| compound | symmetry | case | functional | result |
|---|---|---|---|---|
| ZrHfSr2O6 | #87 | (100) surface plane, 5.7 Å film | DFT-PBEsol | mean distance to the nearest neighbour 2.080 Å; distance between the film's outermost nuclei 4.709 Å; shortest distance between two atoms 1.912 Å |
| NbTa | #65 | (010) surface plane, 9.3 Å film | DFT-PBEsol | mean distance to the nearest neighbour 2.756 Å; distance between the film's outermost nuclei 6.777 Å; shortest distance between two atoms 2.755 Å |
| PtSnSe4 | #12 | 2D sheet, 2 layers | PBE+D3(BJ) | mean distance to the nearest neighbour 2.560 Å; height between the outermost atoms 8.537 Å; mean spacing of the layers 5.497 Å |
| Mg6SiSnGe | #44 | (100) surface plane, 4.6 Å film | DFT-PBE | mean distance to the nearest neighbour 2.721 Å; distance between the film's outermost nuclei 3.224 Å; shortest distance between two atoms 2.681 Å |
| orthorhombic nickel monogermanide | #62 | (100) surface plane, 10.8 Å film | DFT-PBE | mean distance to the nearest neighbour 2.373 Å; distance between the film's outermost nuclei 10.04 Å; shortest distance between two atoms 2.335 Å |
| AuBiAsCl | R3m | sheet, 1 layer | PBE+D3(BJ) | mean distance to the nearest neighbour 2.748 Å; height between the outermost atoms 5.067 Å; lattice constant a 3.894 Å |
| NbTaSe8 | #89 | (110) surface plane, 12.5 Å film | DFT-PBEsol | mean distance to the nearest neighbour 2.485 Å; distance between the film's outermost nuclei 12.07 Å; shortest distance between two atoms 2.345 Å |
| Zn5S3Se2 | #160 | (11-20) surface plane, 3.9 Å film | DFT-PBEsol | mean distance to the nearest neighbour 2.277 Å; distance between the film's outermost nuclei 2.551 Å; shortest distance between two atoms 2.235 Å |
| In3La | #221 | (111) surface plane, 13.9 Å film | DFT-PBE | mean distance to the nearest neighbour 3.313 Å; distance between the film's outermost nuclei 11.13 Å; shortest distance between two atoms 3.213 Å |
| fcc elemental tin | - | (111) surface plane, 5.6 Å film | DFT-PBE | mean distance to the nearest neighbour 3.240 Å; distance between the film's outermost nuclei 2.575 Å; shortest distance between two atoms 3.240 Å |
| BaZnF4 (barium zinc fluoride) | #36 | (010) surface plane, 7.3 Å film | DFT-r2SCAN | mean distance to the nearest neighbour 2.096 Å; distance between the film's outermost nuclei 5.471 Å; shortest distance between two atoms 1.921 Å |
| Ti (titanium) | - | film, in (0001) orientation,, about 12 Å thick, with Ta for the outermost Ti | DFT-PBEsol | mean distance to the nearest neighbour 2.853 Å; height between the outermost atoms 9.285 Å; distance from a replaced site to the nearest atom of the rest of the film 2.848 Å |
| Nb2TaTiC4 | #99 | (110) surface plane, 4.4 Å film | DFT-r2SCAN | mean distance to the nearest neighbour 2.131 Å; distance between the film's outermost nuclei 2.338 Å; shortest distance between two atoms 2.080 Å |
| ZnPTe3 | #12 | 2D sheet, 1 layer | PBE+D3(BJ) | mean distance to the nearest neighbour 2.493 Å; height between the outermost atoms 3.597 Å; lattice constant a 6.758 Å |
| NbTaN | #129 | (100) surface plane, 7.8 Å film | DFT-PBEsol | mean distance to the nearest neighbour 2.115 Å; distance between the film's outermost nuclei 6.519 Å; shortest distance between two atoms 1.995 Å |
| ThCr2Si2-type Rh2BaAs2 | #139 | (101) surface plane, 11.5 Å film | DFT-r2SCAN | mean distance to the nearest neighbour 2.580 Å; distance between the film's outermost nuclei 10.58 Å; shortest distance between two atoms 2.349 Å |
| rock-salt AgCl | Fm-3m | (001) surface, 14.0 Å film | DFT-PBE | mean distance to the nearest neighbour 2.779 Å; distance between the film's outermost nuclei 11.35 Å; shortest distance between two atoms 2.746 Å |
| MoPt2-type Ni2V | - | (110) surface plane, 10.2 Å film | DFT-PBEsol | mean distance to the nearest neighbour 2.428 Å; distance between the film's outermost nuclei 8.081 Å; shortest distance between two atoms 2.410 Å |
| Zn2CdMgS4 | #156 | (11-20) surface plane, 9.8 Å film | DFT-PBEsol | mean distance to the nearest neighbour 2.343 Å; distance between the film's outermost nuclei 8.622 Å; shortest distance between two atoms 2.230 Å |
| GaInO3 | #148 | (0001) surface plane, 4.7 Å film | DFT-PBEsol | mean distance to the nearest neighbour 1.992 Å; distance between the film's outermost nuclei 3.036 Å; shortest distance between two atoms 1.991 Å |
| TaAgS3 | #62 | (001) surface plane, 6.1 Å film | DFT-PBEsol | mean distance to the nearest neighbour 2.351 Å; distance between the film's outermost nuclei 4.148 Å; shortest distance between two atoms 2.237 Å |
| Ta | Im-3m | (001) surface, 11.5 Å film | DFT-PBEsol | mean distance to the nearest neighbour 2.785 Å; distance between the film's outermost nuclei 9.547 Å; shortest distance between two atoms 2.738 Å |
| CdSnO3 (cadmium metastannate) | #12 | (001) surface plane, 14.4 Å film | DFT-PBE | mean distance to the nearest neighbour 2.083 Å; distance between the film's outermost nuclei 13.48 Å; shortest distance between two atoms 2.026 Å |
| CdZnTe2 | P3m1 | (11-20) surface, 8.8 Å film | DFT-r2SCAN | mean distance to the nearest neighbour 2.656 Å; distance between the film's outermost nuclei 7.443 Å; shortest distance between two atoms 2.577 Å |